DFT results

Q: What does r²SCAN+rVV10 give for a single Ta adatom on free-standing pristine monolayer 1H-WSe2 under 4% biaxial tensile strain (remark: not checked against measurements; may not be converged; a trap on the path costs more to leave)?
A: The barrier to cross the sheet from its landing position is 0.62 eV.